First-principles data

Sr<sub>4</sub>Sb<sub>2</sub>O in I4/mmm, on the lattice of Ba4Sb2O by HSE06@PBE -> calculated E<sub>gap</sub> 1.67 eV